DFT results

With HSE06 ΔSCF on r2SCAN+rVV10 geometries, we obtain for a C atom (in C9H17HfN2O3; bonded to H and 2 C; C-C 1.34 to 1.48 Å) of the adsorbed product of the step O-Hf(C5H5)(NMe2)2* + O3 → O-Hf(NMe2)2(C5H5O3)* (earlier: HfCp(NMe2)3 binds at O-H and loses NMe2 as HNMe2) on α-cristobalite SiO₂(101) surface with 4.9 single silanol groups per nm² (adsorption density 0.61 nm⁻²) (remark: its lab check passed, but had no case like this; the product may have lower forms) a C 1s binding energy (referenced to the vacuum level of the adsorbate-free surface, calibrated to one measured line) of 290.14 eV.